{"compound": "CuAl5", "space_group": "C2/m, No. 12", "method": "WC", "calculated bandgap energy [eV]": 0.00}